DFT results

With hybrid DFT (HSE06), we obtain for the Y6Ga2Al (10-10) surface (space group P-62m) (20.2 Å thick layer) a work function φ of 2.74 eV.
Calculations on ordered Hf0.75Ti0.25SSe (space group Pm) with HSE06+D3 yield a cell parameter a of 6.166 angstrom, a cell length b of 3.627 angstrom, a lattice constant c of 12.53 angstrom, a crystallographic density D_x of 6.087 g/cc, an avg. NN distance r_NN of 2.530 angstrom and a conventional unit-cell parameter β of 90.01 deg.
With DFT (PBEsol), we obtain for RhPt2In4 (space group C2/m) an atomic volume of 20.5 A^3/atom.
With hybrid DFT (HSE06), we obtain for GeSi5 (space group P21/m) a formation energy per atom of 0.01 eV/atom.
With hybrid DFT (HSE06), we obtain for a neutral vanadium vacancy in VMnGa (space group I4mm) (27-atom simulation cell) a DOS within ~0.4 eV of E_F of 0.429 states/eV per atom.
When Cu2ZnGeS4 (I-42m) is measured, the band gap is 2.25 eV (stannite, 300 K, direct). Calculations on stannite Cu2ZnGeS4 (space group I-42m) with hybrid DFT (HSE06) yield a computed width of the largest electronic gap close to E_F of 1.698 eV and a computed occupied-unoccupied gap of 1.698 eV.
Calculations on MgY4Te5 (space group I4/m) with DFT (PBEsol) yield a formation energy per atom of -1.25 eV/atom.
Calculations on Pb substituting for Ga (site 4 of 5) in In3Ga5Se8 (space group P3m1) (1 in 15) with DFT-LDA (remark: doubtful) yield a cell spin magnetic moment of 0.319 μ_B and a maximum local spin moment of 0.074 μ_B.